HSE06 on r2SCAN geometries run on a-InGaZnO (In:Ga:Zn = 2:3:1), O atom (bonded to 1 In and 2 Ga; to 2 In and 2 Ga without the defect; 3.28 Å from the defect) at an O vacancy holding one H (charge +1; as H on metal; the missing O was bonded to 1 In, 1 Ga and 2 Zn; nearest metals Zn at 1.9 Å, Zn at 2.0 Å, Ga at 2.1 Å, In at 2.4 Å and In at 3.3 Å) (remark: such values missed their lab check; a learned potential made the glass) finished: electric quadrupole coupling constant C_Q of the O-17 nucleus = -3.03 MHz
r2SCAN run on a-Ga-Zn-O (cation ratio Ga:Zn = 1:1), O atom (bonded to 2 Ga and 2 Zn; 3.31 Å from the defect) at interstitial H (charge +1; as a hydroxyl; nearest metals Zn at 2.3 Å, Ga at 2.6 Å, Ga at 2.6 Å, Zn at 2.6 Å and Zn at 2.7 Å) (remark: such values missed their lab check; a learned potential made the glass) finished: electric quadrupole coupling constant C_Q of the O-17 nucleus = -1.92 MHz, asymmetry parameter η of the electric field gradient tensor = 0.88
r2SCAN with semicore states run on amorphous In-Ga-Zn oxide (In:Ga:Zn = 1:4:1), O atom (bonded to 3 Ga and 1 Zn at 1.84 to 2.23 Å), defect-free, quenched sample 8 (remark: such values missed their lab check; a learned potential made the glass) finished: electric quadrupole coupling constant C_Q of the O-17 nucleus = 3.34 MHz
r2SCAN run on a-InGaZnO (In:Ga:Zn = 2:1:3), O atom (bonded to 2 In and 1 Ga; 3.14 Å from the defect) at interstitial H (charge +1; as a hydroxyl; nearest metals In at 2.5 Å, In at 2.7 Å, In at 2.8 Å, Zn at 2.9 Å and Zn at 3.1 Å) (remark: such values missed their lab check; a learned potential made the glass) finished: electric quadrupole coupling constant C_Q of the O-17 nucleus = 5.48 MHz, asymmetry parameter η of the electric field gradient tensor = 0.51
r2SCAN run on amorphous In-Ga oxide (In:Ga = 2:1), O atom (bonded to 4 In; 2.32 Å from the defect) at interstitial H (charge +1; as a hydroxyl; nearest metals In at 2.3 Å, In at 2.5 Å, In at 2.8 Å, In at 2.8 Å and In at 2.8 Å) (remark: such values missed their lab check; a learned potential made the glass) finished: electric quadrupole coupling constant C_Q of the O-17 nucleus = -2.51 MHz, asymmetry parameter η of the electric field gradient tensor = 0.64
r2SCAN run on a-InGaZnO (In:Ga:Zn = 2:1:2), O atom (bonded to 2 In and 1 Zn; 3.10 Å from the defect) at an O vacancy (charge +2; the missing O was bonded to 1 In, 1 Ga and 1 Zn; nearest metals Zn at 2.7 Å, Zn at 2.7 Å, Ga at 2.8 Å, In at 3.1 Å and Ga at 3.6 Å) (remark: such values missed their lab check; a learned potential made the glass; includes a lasting rearrangement of the glass) finished: electric quadrupole coupling constant C_Q of the O-17 nucleus = 4.60 MHz, asymmetry parameter η of the electric field gradient tensor = 0.08
HSE06 on r2SCAN geometries run on amorphous Ga2O3, O atom (bonded to 4 Ga; 3.41 Å from the defect) at interstitial H (charge -1; as a hydroxyl; nearest metals Ga at 2.4 Å, Ga at 2.6 Å, Ga at 2.8 Å, Ga at 2.8 Å and Ga at 2.9 Å) (remark: such values missed their lab check; a learned potential made the glass; metals trap two of the electrons) finished: electric quadrupole coupling constant C_Q of the O-17 nucleus = 2.32 MHz
HSE06 on r2SCAN geometries run on amorphous InGaZnO4, O atom (bonded to 1 In, 1 Ga and 2 Zn; 2.48 Å from the defect) at an O vacancy with one H 2.7 Å away (charge -1; as H on metal; the missing O was bonded to 1 In and 2 Zn; the metals nearest to the vacant site are Zn at 1.2 Å, Zn at 1.8 Å, In at 2.3 Å, Ga at 2.9 Å and Ga at 2.9 Å) (remark: such values missed their lab check; a learned potential made the glass; metals trap two of the electrons, and in HSE06 such forms are almost never as stable as charge +1) finished: electric quadrupole coupling constant C_Q of the O-17 nucleus = -3.23 MHz